{"compound": "ordered Cs0.5Rb0.5MgF3", "space_group": "P-6m2", "method": "PET-MAD-S 1.6+D3(BJ) (machine-learned potential)", "remark": "without LO-TO splitting", "highest phonon wavenumber at q = 0 (without LO–TO splitting) [cm^-1]": 608}